Computed values

formula; space group; method; result
monoclinic TiOS; P21/m; r2SCAN+rVV10; "hole mass (along b) 0.22 m_e; hole mass (along a) 0.51 m_e; hole mass (normal to the ab plane) 36 m_e"
orthorhombic YCoS3; Pnma; DFT-r2SCAN; "hole mass (along b) 0.30 m_e; hole mass (along a) 0.67 m_e; hole mass (along c) 1.8 m_e"
RbMgScSe3; P21/m; r2SCAN+rVV10; "hole mass (at 13° from the normal to the bc plane) 0.54 m_e; hole mass (along b) 1.6 m_e; hole mass (at 13° from c) 2.1 m_e"
Ni(SeO3)2; P21/c; r2SCAN+U; "hole mass (at 19° from the normal to the bc plane) 1.9 m_e; hole mass (along b) 3.0 m_e; hole mass (at 19° from c) 5.3 m_e"
rhombohedral Ba2BN2Br; R-3m; r2SCAN+rVV10; "hole mass (in the ab plane) 3.6 m_e; hole mass (along c) 14 m_e"
monoclinic TlBr4; C2/m; r2SCAN+rVV10; "hole mass (at 5° from [101]) 1.3 m_e; hole mass (at 12° from [10−1]) 6.7 m_e; hole mass (along b) 20 m_e"
Ca2InRuO6; C2/m; DFT-r2SCAN; "hole mass (at 19° from the normal to the ab plane) 1.4 m_e; hole mass (along b) 2.2 m_e; hole mass (at 19° from a) 3.7 m_e"
orthorhombic Ba2MgZrSe5; Cmc21; r2SCAN+rVV10; "hole mass (along b) 0.81 m_e; hole mass (along c) 1.5 m_e; hole mass (along a) 2.1 m_e"
Rb2CN2; C2/m; DFT-r2SCAN; "hole mass (along b) 1.1 m_e; hole mass (at 12° from the normal to the ab plane) 11 m_e"
monoclinic Tl2CuAsO4; P21; DFT-r2SCAN; "hole mass (along b) 1.4 m_e; hole mass (at 2° from the normal to the bc plane) 14 m_e"
rhombohedral Cs2RhU3O12; R-3m; DFT-r2SCAN; "hole mass (in the ab plane) 2.8 m_e; hole mass (along c) 10 m_e"
Fe(SO4)2; C2/m; r2SCAN+U+rVV10; "hole mass (at 2° from the normal to the ab plane) 4.5 m_e; hole mass (at 2° from a) 32 m_e"
K6Tl2Sb3; C2/c; r2SCAN+rVV10; "hole mass (at 16° from the normal to the bc plane) 0.56 m_e; hole mass (at 16° from c) 3.7 m_e; hole mass (along b) 4.9 m_e"
tetragonal ZnRuTeO6; P42nm; DFT-r2SCAN; "hole mass (in the ab plane) 5.6 m_e; hole mass (along c) 1.1 m_e"
rhombohedral SrTcF6; R-3; DFT-r2SCAN; "hole mass (in the ab plane) 14 m_e; hole mass (along c) 20 m_e"
RbPb; I41/acd; DFT-r2SCAN; "hole mass (in the ab plane) 0.59 m_e; hole mass (along c) 0.49 m_e"
trigonal RbTa3O6(SeO3)2; P-3m1; DFT-r2SCAN; hole mass (in the ab plane) 1.9 m_e
monoclinic C4H10N4O2; C2/c; r2SCAN+rVV10; "hole mass (at 2° from the normal to the bc plane) 12 m_e; hole mass (at 2° from c) 44 m_e"
Rb2FeTe2; Ibam; r2SCAN+rVV10; hole mass (along c) 31 m_e
monoclinic Li2HoBiS4; P2/m; DFT-r2SCAN; "hole mass (at 14° from c) 0.22 m_e; hole mass (at 14° from the normal to the bc plane) 0.83 m_e; hole mass (along b) 1.1 m_e"
triclinic Y5Co2O12; P1; r2SCAN+U; "hole mass (at 15° from a) 2.4 m_e; hole mass (at 17° from the normal to the ab plane) 11 m_e; hole mass (at 10° from the normal to the ac plane) 21 m_e"
hexagonal GeI2; P63mc; r2SCAN+rVV10; "hole mass (in the ab plane) 1.8 m_e; hole mass (along c) 1.3 m_e"
orthorhombic MnS2; Pmn21; r2SCAN+rVV10; "hole mass (along b) 0.35 m_e; hole mass (along a) 0.62 m_e; hole mass (along c) 3.9 m_e"
trigonal W3MoSe6S2; P3m1; r2SCAN+rVV10; "hole mass (in the ab plane) 0.78 m_e; hole mass (along c) 2.7 m_e"
KCeGaS4; P21/m; r2SCAN+rVV10; "hole mass (along b) 0.26 m_e; hole mass (along a) 1.2 m_e; hole mass (normal to the ab plane) 5.8 m_e"
monoclinic MnScCl5; C2/c; r2SCAN+U+rVV10; "hole mass (at 14° from the normal to the bc plane) 7.7 m_e; hole mass (along b) 13 m_e; hole mass (at 14° from c) 14 m_e"
monoclinic MnAl2I2Cl6; C2/m; r2SCAN+U+rVV10; "hole mass (at 4° from the normal to the ab plane) 14 m_e; hole mass (along b) 16 m_e; hole mass (at 4° from a) 20 m_e"
monoclinic K3Ca2PaSe6; C2/m; r2SCAN+rVV10; "hole mass (at 7° from the normal to the bc plane) 2.6 m_e; hole mass (along b) 3.4 m_e; hole mass (at 7° from c) 12 m_e"
rhombohedral CmAlH6; R-3m; DFT-r2SCAN; "hole mass (in the ab plane) 0.68 m_e; hole mass (along c) 3.0 m_e"
rhombohedral CsAmCl6; R-3m; r2SCAN+rVV10; hole mass (in the ab plane) 2.8 m_e
trigonal KCa7Si3O12F3; P31c; DFT-r2SCAN; "hole mass (in the ab plane) 37 m_e; hole mass (along c) 6.2 m_e"
orthorhombic Ba2Sb2O5; Pnma; DFT-r2SCAN; "hole mass (along c) 0.66 m_e; hole mass (along b) 4.0 m_e; hole mass (along a) 34 m_e"